First-principles data

glassy InGaZnO4, In atom (bonded to 5 O; to 6 O without the defect; 2.46 Å from the defect) at an O vacancy holding one H (charge -1; as H on metal; the missing O was bonded to 2 In and 2 Zn; nearest metals In at 2.0 Å, Zn at 2.0 Å, In at 2.5 Å, Zn at 2.8 Å and Ga at 3.6 Å) | HSE06 on r2SCAN geometries (remark: such values missed their lab check, which had only other elements; a learned potential made the glass; it may ionize in a larger cell; metals trap two of the electrons, and in HSE06 such forms are almost never as stable as charge +1; the sign means little, as η is near 1) | ¹¹⁵In quadrupolar coupling constant C_Q 257 MHz